Calculated properties

compound & system & method & remark & energy as two hydroxyls less that as the whole molecule [eV] \\
\hline
one added water molecule (whole or as two hydroxyls) in amorphous In-Ga-Zn oxide (In:Ga:Zn = 1:1:2) & at a site beside a void where it rests at charge 0 as two hydroxyls, with O bonded to Zn at 1.94 Å, Zn at 2.00 Å, In at 2.35 Å, and O bonded to Zn at 2.05 Å, In at 2.21 Å & DFT-HSE06 & a learned potential made the glass; not checked against measurements, and a related check on crystals missed; one site in one model; includes a lasting rearrangement of the glass & -0.97 \\